First-principles data

crystal & symmetry & functional & formation energy [eV per atom] \\
\hline
Li3Mn4Ni4Ge4 & R3m & DFT-r2SCAN & -0.33 \\
magnesium mercury fluoride (Mg2HgF6) & P-31m, no. 162 & DFT-HSE06 & -2.94 \\